Simulation summary

compound; symmetry; case; theory; remark; result
amorphous Ta3N5; -; reaction Ta-N + HBr → Ta-Br + H-N of one molecule with one Ta-N bond, at one 1.94 Å bond picked for a low product, with the attacked Ta bonded to 5 N, and the leaving N to 3 Ta at angles of 100° and 102° to the bond; r2SCAN on r2SCAN+rVV10 geometries; "the same calculation in r2SCAN+rVV10 missed its lab check on reaction energies; a learned potential made the glass; other bonds change too; the search is unsure in glasses with a metal; the molecule falls apart with no barrier; the attacked bond doesn't fully break"; energy of reaction from the separated gas molecule and glass, negative when energetically favored -0.12 eV
baddeleyite-type HfO₂; -; vacancy–C complex (V_O–C_O), at O sites with 3 Hf neighbors (average 2.08 Å) and 3 Hf neighbors (average 2.08 Å), spin moment 1 μB in the +3 charge state and 0 μB in the +2 charge state, with the +2 charge state in a metastable structure; DFT (r2SCAN); "it has rearranged away from the named sites; one charge is never the lowest (negative U); such energies were too low in their lab check"; "vertical emission energy for radiative electron capture at charge state +3 1.43 eV; vertical photoionization energy for electron emission from charge state +2 3.69 eV"
clean Ti(0001) surface; -; "S atom (in C2H5S; bonded to C, and to 4 Ti of the surface) of reacted EtSH (split into C2H5S (on Ti) and H (on Ti)), coverage = 0.84/nm2"; r2SCAN on r2SCAN+rVV10 geometries; other products may be lower; "ground-state partial charge on S from Bader analysis -0.97 e; atoms-in-molecules (AIM) charge on S with the core vacancy present and its charge counted -0.76 e; change in adsorbate Bader electron population from the ground state to the core-hole state (overestimates electron transfer) 0.65"
O4 Si1 Zr1; I4₁/amd; Al-for-Si substitution (Al_Si), charge 0, spin 1/2, about Cs symmetry, nucleus: Al with 4 O at 1.70 to 1.82 Å, part of the defect, 1.82 Å from the atom with the most spin; r2SCAN on HSE06 geometries; "a lower, rearranged state exists; the isotropic part lacks core polarization"; "a_iso(²⁷Al) -22.8 MHz; ²⁷Al anisotropic hyperfine constant b (A∥ = a + 2b) 1.10 MHz"
a Ga dangling bond (backed by three N) with added F near the interface of Si3N4 on the polar faces of Al0.25Ga0.75N; -; 0.6 Å into the Al0.25Ga0.75N from interface 1, the metal face, (0001), of Al0.25Ga0.75N against Si3N4; hybrid DFT (HSE06); "one site in one model; a metastable level; the glass itself may hold the carrier; a lower structure may be missing; the passivant also bonds to other atoms; the carrier is trapped on other atoms nearby; this method missed its lab check"; Et − Ev (+1/0), Al₀.₂₅Ga₀.₇₅N 0.95 eV
α-cristobalite SiO₂(101) surface with 4.9 OCH₃ groups per nm²; -; "surface O atom (bonded to H and Si; donating an H bond to N; 1.2 Å below the adsorbate-free surface's top heavy atom) beside reacted NH3 (split into CH5N (with CH3 from the slab, with no bond to the surface) and H (on O)), coverage = 0.61/nm2"; r2SCAN on r2SCAN+rVV10 geometries; other products may be lower; "ground-state partial charge on O from Bader analysis -1.51 e; atoms-in-molecules (AIM) charge on O with the core vacancy present and its charge counted -0.85 e"
reaction Rh(Me-amd)(CO)2* + H* → Rh(CO)2* + HMe-amd* on Rh(111) precovered with 10.2 H per nm²; -; 1.57 nm² cell, HMe-amd: N,N'-dimethylacetamidine, Me-amd: N,N'-dimethylacetamidinate; rev-vdW-DF2; "the barrier may be far too high, as the path may not begin at the reactant's lowest pose; DFT didn't follow the whole path"; "breaking Rh-N bond distance at the TS 3.54 Å; forming N-H bond distance at the TS 1.63 Å; transition-state imaginary-mode wavenumber with immobile slab atoms, sign dropped 400 cm⁻¹; q_ads(TS), net Bader charge -0.23 e; zero-point energy correction to the forward activation energy -0.01 eV"
S-site-doped 2H-MoS₂ (P63/mmc) with an atomic ratio Te/(S + Te) of 1% (3.7×10²⁰ cm⁻³); -; non-SOC calculation, bulk layered phase, ordered array of charge-neutral dopants, undoped lattice constants from r2SCAN+rVV10; TASK on r2SCAN+rVV10 geometries; not checked against measurements; "energy of the conduction valley at K relative to the valley between Γ and K (undoped host) -0.072 eV; change on doping in the energy of the conduction valley at K relative to the valley between Γ and K 0.027 eV"
NiN_ads → Ni_ads + N_ads on Ni₂Al₃(101̄1), Al-terminated; -; -; rev-vdW-DF2; "the saddle has no imaginary mode on a rigid slab; the saddle is mainly another motion than the bond's breaking"; "breaking Ni-N bond distance at the TS 1.86 Å; q_ads(TS), net Bader charge -2.55 e; zero-point energy correction to the forward activation energy -0.01 eV"
amorphous Ga-Zn oxide (Ga:Zn = 2:1); -; "O atom (bonded to 2 Ga and 1 Zn; 3.42 Å from the defect) at interstitial H (charge +1; as a hydroxyl; nearest metals Ga at 2.3 Å, Zn at 2.6 Å, Zn at 2.6 Å, Ga at 3.0 Å and Zn at 3.3 Å)"; LAK on r2SCAN geometries; "such values missed their lab check; a learned potential made the glass"; electric quadrupole coupling constant C_Q of the O-17 nucleus 5.36 MHz
Ta2Si; I4/mcm; free-standing 1.16 nm thick (110) film, 11 atomic layers, both faces Ta-terminated and cut 0.75 Å above the next Si layer, 300 K, current along [1-1-1]; PBEsol + non-self-consistent spin-orbit coupling on rescaled r2SCAN geometries; not checked against measurements; "ballistic electrical conductance per unit transverse length 8.45 G₀/nm; ballistic conductance normalised to cross-sectional area 0.565 ×10¹⁵ S/m²; ratio of ballistic conductance per cross-sectional area to that of the bulk 1.92; electrical conductivity normalized to the bulk value for the same constant relaxation time 1.49"
single C atom adsorbed on Ta(100); -; -; RPBE; the same calculation in r2SCAN+rVV10 missed its lab check on barriers; Ea for hopping along the fast-diffusion direction 1.810 eV
interstitially incorporated H close to where an amorphous Al₂O₃ film meets a single layer of MoS₂; -; 0.4 Å into monolayer MoS₂ from interface 1, bonded to 1 O in charge state +1 and to 1 S in charge state -1; HSE06+D3(BJ); "one site in one model; one charge is only metastable; includes a wider rearrangement of the stack; its depth differs with its charge; this method missed its lab check; includes rebonding"; "optical (0 → +1) transition level above the monolayer MoS₂ VBM 0.80 eV; E(q = +1, geometry of q = 0) − E(q = +1, relaxed geometry) 3.13 eV; ΔQ (+1/0) 5.0 amu^½ Å"
Si-terminated Mo₃Si(110) with 5.9 I per nm² preadsorbed plus a further adsorbed I atom; -; in-plane cell area 1.35 nm²; rev-vdW-DF2; -; "minimum bond length from adsorbed-species iodine to surface silicon 2.56 Å; minimum bond length from adsorbed-species iodine to surface molybdenum 2.85 Å"
Y-doped polar orthorhombic HfO₂ (Pca2₁) with Y on 6.25% of cation sites and charge-compensating vacancies on 1.56% of O sites; -; lattice-matched to the polar phase's (001) plane under +2% biaxial strain, own minimum-energy orientation, cation disorder from a single Hf₃₀Y₂O₆₃ SQS; DFT (r2SCAN); not checked against measurements; relative energy (polar Pca2_1 film = 0) -15.6 meV per formula unit
Si dangling bond with three N back-bonds where Sb replaces the Si, near the Si₃N₄/GaN interface on the polar faces; -; GaN(0001̄)/a-Si₃N₄, N face, interface 2, distance 5.1 Å into a-Si₃N₄; hybrid DFT (HSE06); "one site in one model; not checked against measurements"; passivation reaction energy (negative if exothermic) exchanging atoms with rhombohedral Sb and Si (Fermi level at mid-gap of GaN) 1.57 eV